Relaxed structures from a DFT study of Y substituting for Hf at the (011) twin boundary in monoclinic HfO2

They can include metastable forms and reference structures, such as a clean host or a free molecule. Learned potentials proposed many of the starting structures, and made any amorphous part.

A periodic cell (Hf107O216Y, charge -1), relaxed in r2SCAN:
324
Lattice="9.3556 -7.3571 0 5.9847 7.3571 0 -0.0218 0.1695 32.8333" pbc="T T T"
O 9.64 -6.735 0.213
O 5.398 0.622 0.214
O 10.511 0.621 0.213
O 5.942 -1.961 1.1
O 11.056 -1.962 1.101
O 6.813 5.395 1.1
O 8.32 -2.9 1.443
O 3.024 0.939 1.419
O 8.138 0.939 1.418
O 13.251 0.939 1.419
O 4.078 4.456 1.444
O 9.191 4.457 1.443
Hf 9.008 -5.009 1.469
Hf 4.766 2.348 1.47
Hf 9.88 2.347 1.469
Hf 4.318 -0.876 1.649
Hf 9.432 -0.876 1.649
Hf 14.545 -0.876 1.649
O 10.744 -4.431 2.299
O 6.501 2.926 2.299
O 11.615 2.926 2.299
O 9.546 -6.739 2.679
O 5.304 0.618 2.68
O 10.417 0.618 2.679
Hf 6.773 -2.792 2.958
Hf 11.886 -2.792 2.959
Hf 7.643 4.565 2.958
O 2.698 -0.868 3.189
O 7.812 -0.868 3.188
O 12.925 -0.868 3.189
Hf 2.058 1.166 3.345
Hf 7.171 1.165 3.344
Hf 12.284 1.166 3.344
O 7.91 -4.652 3.351
O 3.668 2.705 3.353
O 8.782 2.704 3.35
O 4.995 -1.911 3.457
O 10.109 -1.91 3.458
O 5.867 5.448 3.458
O 10.337 -5.423 4.897
O 6.097 1.934 4.897
O 11.209 1.932 4.897
O 7.407 -2.736 4.978
O 12.519 -2.736 4.981
O 8.276 4.62 4.978
Hf 3.892 -1.24 5.055
Hf 9.007 -1.24 5.055
Hf 14.12 -1.24 5.055
O 3.227 0.796 5.136
O 8.343 0.796 5.136
O 13.456 0.798 5.134
Hf 8.549 -4.6 5.414
Hf 4.308 2.754 5.418
Hf 9.419 2.757 5.412
O 5.638 -0.652 5.946
O 10.75 -0.649 5.95
O 4.578 -3.007 6.019
O 9.693 -3.006 6.022
O 5.448 4.35 6.022
O 6.507 6.704 5.952
Hf 1.656 0.92 6.653
Hf 6.772 0.923 6.653
Hf 11.887 0.924 6.653
O 6.977 -4.492 6.894
Hf 6.343 -2.448 6.921
Hf 11.46 -2.446 6.921
O 2.736 2.863 6.901
O 7.851 2.862 6.895
Hf 7.216 4.906 6.923
O 2.8 -0.973 7.013
O 7.913 -0.969 7.017
O 13.027 -0.959 7.016
O 9.246 -5.554 7.203
O 5.008 1.797 7.2
O 10.123 1.807 7.203
O 5.204 -1.803 8.485
O 10.319 -1.801 8.485
O 6.07 5.543 8.489
O 2.299 0.946 8.655
O 7.432 0.96 8.66
O 12.52 0.963 8.667
Hf 8.104 -4.905 8.79
O 7.47 -2.858 8.792
O 12.595 -2.847 8.783
Hf 3.861 2.452 8.796
Hf 8.989 2.452 8.789
O 8.348 4.492 8.788
Hf 3.442 -0.916 9.052
Hf 8.56 -0.922 9.053
Hf 13.662 -0.924 9.056
O 8.807 -6.71 9.746
O 9.836 -4.338 9.673
O 9.693 0.654 9.748
O 5.636 3.001 9.675
O 10.753 3.01 9.67
O 4.576 0.655 9.756
Hf 5.912 -2.751 10.296
Hf 11.025 -2.757 10.297
Hf 6.779 4.602 10.292
O 1.868 -0.815 10.531
O 6.987 -0.799 10.56
O 12.109 -0.784 10.554
O 2.747 2.731 10.609
O 7.045 -4.618 10.716
Hf 1.195 1.24 10.653
Hf 6.344 1.236 10.656
Hf 11.437 1.243 10.659
O 7.933 2.742 10.711
O 4.126 -1.923 10.799
O 9.23 -1.928 10.796
O 4.981 5.405 10.812
O 9.465 -5.399 12.239
O 10.347 1.927 12.246
O 6.544 -2.705 12.349
O 11.623 -2.634 12.34
O 5.38 1.878 12.274
O 7.422 4.656 12.345
Hf 3.04 -1.165 12.36
Hf 8.176 -1.162 12.37
Hf 13.289 -1.142 12.385
O 2.334 0.804 12.474
O 7.608 0.851 12.513
O 12.635 0.882 12.508
Y 3.474 2.788 12.733
Hf 7.684 -4.557 12.756
Hf 8.561 2.785 12.755
O 10.019 -0.597 13.035
O 5.807 6.782 13.002
O 4.893 -0.611 13.056
O 8.821 -2.915 13.434
O 9.693 4.431 13.421
O 4.586 4.565 13.531
Hf 0.799 0.904 14.06
Hf 5.93 0.884 14.07
Hf 11.015 0.885 14.065
Hf 10.587 -2.358 14.22
Hf 5.449 -2.348 14.239
Hf 6.358 5.036 14.226
O 6.136 -4.456 14.271
O 2.097 -0.918 14.299
O 7.183 -0.939 14.287
O 12.285 -0.893 14.293
O 7.044 2.911 14.277
O 11.189 -4.481 14.357
O 8.494 -5.408 14.602
O 9.399 1.967 14.622
O 4.354 1.942 14.721
O 4.828 -0.679 15.541
O 9.922 -0.639 15.509
O 5.693 6.729 15.499
O 6.568 -2.705 16.046
O 11.688 -2.677 16.037
Hf 7.399 -4.614 16.054
Hf 2.938 -1.054 16.122
Hf 8.052 -1.062 16.104
Hf 13.173 -1.067 16.098
Hf 3.157 2.747 16.057
Hf 8.281 2.762 16.059
O 7.432 4.672 16.061
O 1.956 0.927 16.192
O 7.068 0.944 16.162
O 12.161 0.953 16.166
O 3.926 -2.951 16.33
O 9.045 -2.931 16.339
O 4.79 4.438 16.398
O 8.539 -5.435 17.538
O 9.41 1.923 17.545
O 4.288 1.924 17.569
Hf 5.358 -2.545 17.796
Hf 10.477 -2.544 17.795
Hf 6.231 4.808 17.826
O 1.807 -1.052 17.907
O 6.92 -1.048 17.888
O 12.042 -1.044 17.887
O 6.15 -4.504 17.952
O 11.262 -4.5 17.953
Hf 5.932 0.863 18.046
Hf 11.049 0.86 18.047
O 7.023 2.846 17.953
Hf 0.821 0.859 18.054
O 4.438 -0.72 18.303
O 9.558 -0.717 18.303
O 5.317 6.643 18.312
O 8.925 -3.102 19.065
O 4.695 4.251 19.108
O 9.795 4.253 19.065
Hf 7.7 -4.662 19.394
Hf 3.46 2.691 19.398
Hf 8.573 2.688 19.399
O 2.34 0.794 19.619
O 7.456 0.791 19.611
O 12.569 0.796 19.614
Hf 2.975 -1.259 19.716
Hf 8.088 -1.259 19.709
Hf 13.2 -1.257 19.715
O 6.531 -2.701 19.826
O 11.644 -2.697 19.827
O 7.409 4.65 19.837
O 9.328 -5.823 19.924
O 5.086 1.519 19.928
O 10.2 1.527 19.923
O 4.271 -1.598 21.253
O 9.382 -1.598 21.25
O 5.145 5.771 21.256
O 7.027 -4.669 21.42
O 2.782 2.687 21.424
O 7.898 2.681 21.423
Hf 1.21 1.236 21.497
Hf 6.324 1.233 21.496
Hf 11.438 1.237 21.495
O 1.886 -0.779 21.616
O 6.999 -0.781 21.613
O 12.112 -0.779 21.614
Hf 5.887 -2.737 21.82
Hf 10.999 -2.737 21.819
Hf 6.754 4.62 21.824
O 9.76 -4.285 22.234
O 5.517 3.069 22.233
O 10.632 3.07 22.232
O 8.929 -6.658 22.636
O 4.687 0.696 22.636
O 9.8 0.696 22.632
Hf 3.455 -0.849 23.064
Hf 8.568 -0.848 23.062
Hf 13.682 -0.846 23.064
O 7.457 -2.809 23.288
O 12.57 -2.809 23.288
O 8.327 4.546 23.288
Hf 8.124 -4.835 23.365
Hf 3.881 2.521 23.364
Hf 8.995 2.52 23.363
O 2.323 1.061 23.486
O 7.437 1.06 23.486
O 12.55 1.062 23.484
O 5.089 -1.957 23.654
O 10.203 -1.954 23.653
O 5.959 5.402 23.656
O 9.37 -5.228 24.926
O 5.128 2.129 24.925
O 10.241 2.128 24.925
O 2.785 -0.892 25.096
O 7.899 -0.892 25.096
O 13.012 -0.891 25.097
Hf 6.337 -2.348 25.195
Hf 11.451 -2.347 25.194
Hf 7.209 5.009 25.196
O 7.002 -4.374 25.288
O 2.76 2.984 25.288
O 7.873 2.983 25.288
Hf 1.652 1.024 25.501
Hf 6.766 1.024 25.501
Hf 11.88 1.024 25.501
O 5.536 -0.523 25.943
O 10.649 -0.523 25.943
O 6.407 6.834 25.944
O 4.706 -2.897 26.347
O 9.819 -2.897 26.346
O 5.577 4.46 26.348
Hf 8.577 -4.444 26.741
Hf 4.335 2.912 26.741
Hf 9.448 2.912 26.741
O 3.219 0.954 26.962
O 8.332 0.954 26.962
O 13.446 0.954 26.962
Hf 3.895 -1.062 27.062
Hf 9.008 -1.062 27.061
Hf 14.121 -1.062 27.062
O 7.438 -2.519 27.155
O 12.551 -2.518 27.155
O 8.309 4.839 27.155
O 10.189 -5.587 27.33
O 5.946 1.77 27.33
O 11.06 1.77 27.329
O 7.933 -4.485 28.749
O 5.132 -1.348 28.652
O 10.245 -1.349 28.652
O 3.69 2.872 28.748
O 8.804 2.872 28.748
O 6.003 6.009 28.653
Hf 2.134 1.429 28.849
Hf 7.247 1.429 28.849
Hf 12.361 1.429 28.849
O 2.759 -0.623 28.956
O 7.873 -0.623 28.956
O 12.986 -0.623 28.956
Hf 6.762 -2.516 29.162
Hf 11.875 -2.516 29.162
Hf 7.633 4.842 29.162
O 5.544 -4.083 29.517
O 10.658 -4.083 29.517
O 6.415 3.274 29.516
O 0.685 0.891 30.297
O 5.799 0.891 30.297
O 10.912 0.891 30.296
Hf 4.284 -0.693 30.514
Hf 9.398 -0.693 30.514
Hf 14.511 -0.693 30.514
O 8.309 -2.672 30.616
O 4.066 4.685 30.616
O 9.18 4.685 30.616
Hf 9.086 -4.638 30.749
O 3.307 1.209 30.67
O 8.42 1.208 30.67
O 13.533 1.208 30.67
Hf 4.844 2.719 30.749
Hf 9.957 2.719 30.749
O 5.915 -1.759 31.028
O 11.028 -1.759 31.028
O 6.786 5.598 31.028
O 10.483 -4.265 32.264
O 6.241 3.092 32.263
O 11.354 3.092 32.264
O 3.147 -0.778 32.404
O 8.261 -0.778 32.404
O 13.375 -0.778 32.404
Hf 2.138 1.223 32.431
Hf 7.251 1.223 32.43
Hf 12.365 1.222 32.431
O 7.86 -4.495 32.495
Hf 7.05 -2.577 32.502
Hf 12.163 -2.578 32.503
O 3.618 2.862 32.496
O 8.731 2.862 32.495
Hf 7.921 4.78 32.502

A periodic cell (Hf107O216Y, charge -1), relaxed in r2SCAN:
324
Lattice="9.3556 -7.3571 0 5.9847 7.3571 0 -0.0218 0.1695 32.8333" pbc="T T T"
O 9.636 -6.766 0.254
O 5.394 0.592 0.254
O 10.508 0.592 0.254
O 5.941 -1.986 1.141
O 11.055 -1.986 1.141
O 6.812 5.371 1.141
Hf 9.009 -5.033 1.501
O 8.319 -2.925 1.482
O 3.021 0.919 1.456
O 8.134 0.919 1.456
O 13.248 0.919 1.456
Hf 4.767 2.323 1.501
Hf 9.881 2.324 1.501
O 4.077 4.432 1.482
O 9.191 4.432 1.482
Hf 4.317 -0.897 1.685
Hf 9.43 -0.897 1.685
Hf 14.544 -0.897 1.686
O 10.739 -4.453 2.344
O 6.496 2.905 2.344
O 11.61 2.904 2.345
O 9.544 -6.76 2.718
O 5.302 0.597 2.718
O 10.415 0.597 2.718
Hf 6.771 -2.816 2.995
Hf 11.884 -2.816 2.995
Hf 7.642 4.541 2.995
O 2.697 -0.89 3.228
O 7.81 -0.89 3.228
O 12.924 -0.89 3.228
O 7.908 -4.675 3.392
Hf 2.056 1.143 3.381
Hf 7.169 1.144 3.381
Hf 12.282 1.143 3.382
O 3.666 2.681 3.392
O 8.779 2.682 3.392
O 4.995 -1.93 3.498
O 10.108 -1.93 3.497
O 5.866 5.428 3.499
O 10.335 -5.451 4.939
O 6.092 1.907 4.939
O 11.206 1.907 4.939
O 7.403 -2.758 5.019
O 12.517 -2.759 5.018
O 8.274 4.599 5.019
Hf 3.89 -1.264 5.091
Hf 9.005 -1.263 5.09
Hf 14.117 -1.264 5.091
O 3.225 0.773 5.178
O 8.339 0.774 5.177
O 13.452 0.773 5.178
Hf 8.546 -4.624 5.45
Hf 4.303 2.733 5.451
Hf 9.417 2.733 5.451
O 5.632 -0.673 5.993
O 10.747 -0.673 5.99
O 6.502 6.684 5.995
O 4.577 -3.03 6.058
O 9.69 -3.03 6.055
O 5.447 4.327 6.057
Hf 1.655 0.898 6.692
Hf 6.768 0.899 6.691
Hf 11.881 0.898 6.693
O 6.978 -4.518 6.938
O 2.735 2.838 6.937
O 7.848 2.839 6.937
Hf 6.342 -2.473 6.959
Hf 11.455 -2.474 6.959
Hf 7.211 4.883 6.961
O 2.794 -0.993 7.059
O 7.908 -0.991 7.055
O 13.022 -0.992 7.06
O 9.251 -5.568 7.244
O 5.007 1.785 7.245
O 10.119 1.785 7.245
O 5.198 -1.833 8.522
O 10.314 -1.833 8.518
O 6.068 5.519 8.525
O 2.3 0.936 8.707
O 7.413 0.938 8.706
O 12.526 0.937 8.708
Hf 8.109 -4.933 8.828
O 7.472 -2.886 8.836
O 12.584 -2.89 8.837
Hf 3.866 2.423 8.83
Hf 8.978 2.425 8.829
O 8.34 4.468 8.837
Hf 3.438 -0.948 9.091
Hf 8.555 -0.941 9.086
Hf 13.666 -0.947 9.092
O 9.869 -4.372 9.723
O 5.631 2.978 9.717
O 10.742 2.982 9.716
O 8.822 -6.734 9.766
O 4.575 0.622 9.776
O 9.691 0.629 9.772
Hf 5.903 -2.781 10.333
Hf 11.022 -2.782 10.337
Hf 6.776 4.573 10.34
O 1.864 -0.828 10.594
O 6.981 -0.822 10.59
O 12.093 -0.823 10.595
O 7.044 -4.656 10.745
Hf 1.204 1.211 10.697
Hf 6.312 1.214 10.702
Hf 11.428 1.216 10.698
O 4.113 -1.954 10.83
O 9.245 -1.924 10.823
O 2.802 2.699 10.751
O 7.916 2.699 10.754
O 4.986 5.403 10.833
O 9.443 -5.511 12.264
O 5.205 1.878 12.275
O 10.32 1.872 12.278
O 6.53 -2.734 12.372
O 11.654 -2.74 12.378
Hf 3.035 -1.2 12.404
Hf 8.15 -1.207 12.392
Hf 13.259 -1.203 12.407
O 7.413 4.615 12.38
O 2.397 0.829 12.541
O 12.611 0.834 12.543
O 7.502 0.836 12.55
Hf 7.679 -4.597 12.781
Hf 3.423 2.768 12.797
Hf 8.545 2.762 12.797
O 4.901 -0.652 13.063
O 9.979 -0.65 13.13
O 5.764 6.69 13.081
O 8.843 -2.983 13.339
O 4.576 4.397 13.44
O 9.695 4.395 13.435
Hf 0.776 0.842 14.106
Hf 5.889 0.847 14.1
Hf 11.021 0.853 14.117
O 6.143 -4.459 14.297
O 11.227 -4.518 14.288
Hf 5.431 -2.379 14.299
Hf 10.512 -2.391 14.328
O 2.07 -0.981 14.317
O 7.189 -0.988 14.314
O 12.274 -0.957 14.303
O 7.005 2.876 14.306
Hf 6.297 4.98 14.319
O 8.492 -5.442 14.612
O 4.271 1.936 14.627
O 9.383 1.929 14.642
O 4.829 -0.622 15.522
O 5.702 6.739 15.549
O 9.954 -0.654 15.622
O 11.793 -2.748 16.005
Hf 7.419 -4.611 16.072
O 9.034 -2.97 16.068
O 6.564 -2.706 16.107
Hf 2.955 -1.084 16.135
Hf 8.042 -1.084 16.126
Hf 13.156 -1.074 16.113
O 12.156 0.941 16.14
Hf 3.147 2.684 16.084
Hf 8.272 2.719 16.091
O 7.489 4.642 16.088
O 1.943 0.907 16.152
O 7.055 0.925 16.167
O 3.994 -2.928 16.292
O 4.912 4.446 16.279
O 4.346 1.919 17.543
O 8.565 -5.431 17.55
O 9.419 1.938 17.563
Y 10.49 -2.567 17.823
Hf 6.253 4.807 17.83
Hf 5.386 -2.563 17.862
O 1.841 -1.053 17.909
O 6.945 -1.05 17.918
O 12.13 -0.995 17.902
O 11.327 -4.63 17.98
O 6.163 -4.532 17.968
O 7.028 2.834 17.972
Hf 11.043 0.839 18.09
Hf 0.842 0.851 18.089
Hf 5.948 0.851 18.087
O 4.459 -0.726 18.33
O 9.563 -0.63 18.441
O 5.381 6.627 18.396
O 4.684 4.238 19.042
O 9.764 4.257 19.044
O 8.801 -3.095 19.094
Hf 7.685 -4.687 19.43
Hf 3.468 2.675 19.432
Hf 8.57 2.686 19.43
Hf 2.978 -1.272 19.746
Hf 13.216 -1.271 19.743
O 2.35 0.759 19.671
O 7.452 0.801 19.661
O 12.563 0.774 19.672
Hf 8.096 -1.26 19.754
O 6.449 -2.695 19.858
O 11.713 -2.74 19.908
O 7.406 4.64 19.863
O 9.343 -5.814 19.95
O 5.09 1.51 19.954
O 10.228 1.589 19.96
O 4.251 -1.633 21.293
O 9.384 -1.637 21.298
O 5.139 5.723 21.293
O 7.032 -4.67 21.457
Hf 1.213 1.216 21.531
Hf 6.329 1.223 21.534
Hf 11.443 1.225 21.535
O 2.792 2.649 21.466
O 7.904 2.681 21.463
O 1.877 -0.803 21.66
O 7.002 -0.794 21.653
O 12.114 -0.792 21.661
Hf 11.014 -2.756 21.862
Hf 5.887 -2.749 21.857
Hf 6.764 4.605 21.861
O 9.775 -4.308 22.287
O 5.522 3.05 22.274
O 10.645 3.055 22.299
O 8.921 -6.678 22.657
O 4.685 0.675 22.66
O 9.792 0.681 22.651
Hf 3.452 -0.868 23.102
Hf 8.573 -0.87 23.1
Hf 13.682 -0.868 23.098
O 7.462 -2.825 23.334
O 12.577 -2.833 23.333
O 8.332 4.529 23.337
Hf 8.129 -4.851 23.399
Hf 3.883 2.497 23.397
Hf 8.998 2.503 23.402
O 2.323 1.035 23.528
O 7.437 1.042 23.524
O 12.552 1.047 23.525
O 5.096 -1.958 23.694
O 10.213 -1.961 23.699
O 5.966 5.388 23.695
O 9.366 -5.257 24.967
O 5.126 2.1 24.965
O 10.235 2.094 24.969
O 2.788 -0.912 25.14
O 7.904 -0.909 25.138
O 13.016 -0.909 25.135
Hf 6.34 -2.366 25.231
Hf 11.455 -2.368 25.235
Hf 7.211 4.989 25.234
O 7.002 -4.394 25.329
O 2.759 2.96 25.329
O 7.873 2.961 25.331
Hf 1.655 1.004 25.541
Hf 6.77 1.004 25.539
Hf 11.884 1.005 25.538
O 5.543 -0.544 25.993
O 10.658 -0.544 25.995
O 6.411 6.812 25.99
O 4.705 -2.919 26.38
O 9.82 -2.919 26.384
O 5.577 4.438 26.385
Hf 8.578 -4.466 26.778
Hf 4.337 2.889 26.777
Hf 9.45 2.89 26.779
O 3.221 0.932 27.005
O 8.335 0.933 27.006
O 13.448 0.933 27.005
Hf 3.896 -1.084 27.099
Hf 9.01 -1.083 27.099
Hf 14.123 -1.083 27.099
O 7.439 -2.541 27.196
O 12.553 -2.542 27.196
O 8.31 4.815 27.197
O 10.19 -5.605 27.372
O 5.949 1.752 27.372
O 11.064 1.754 27.372
O 5.131 -1.374 28.695
O 10.244 -1.373 28.696
O 6.003 5.986 28.695
O 7.935 -4.507 28.79
O 3.693 2.85 28.79
O 8.807 2.849 28.791
Hf 2.136 1.407 28.888
Hf 7.249 1.407 28.887
Hf 12.363 1.407 28.888
O 2.759 -0.646 28.997
O 7.872 -0.646 28.997
O 12.986 -0.646 28.997
Hf 6.764 -2.538 29.2
Hf 11.877 -2.538 29.2
Hf 7.635 4.819 29.2
O 5.549 -4.107 29.566
O 10.663 -4.107 29.565
O 6.42 3.251 29.565
O 0.69 0.868 30.344
O 5.803 0.868 30.343
O 10.917 0.868 30.344
Hf 4.285 -0.717 30.552
Hf 9.399 -0.717 30.553
Hf 14.512 -0.717 30.552
O 8.31 -2.693 30.657
O 3.309 1.183 30.71
O 8.423 1.183 30.71
O 13.536 1.183 30.71
O 4.068 4.664 30.656
O 9.181 4.664 30.657
Hf 9.083 -4.661 30.787
Hf 4.841 2.696 30.786
Hf 9.954 2.696 30.787
O 5.914 -1.783 31.07
O 11.028 -1.783 31.07
O 6.785 5.574 31.07
O 10.469 -4.292 32.317
O 6.227 3.065 32.317
O 11.341 3.065 32.318
O 3.145 -0.801 32.446
O 8.259 -0.801 32.447
O 13.372 -0.801 32.446
O 7.851 -4.518 32.53
Hf 7.05 -2.598 32.542
Hf 12.164 -2.598 32.542
Hf 2.133 1.198 32.465
Hf 7.247 1.198 32.466
Hf 12.36 1.198 32.466
O 3.609 2.839 32.53
O 8.722 2.839 32.53
Hf 7.921 4.759 32.542
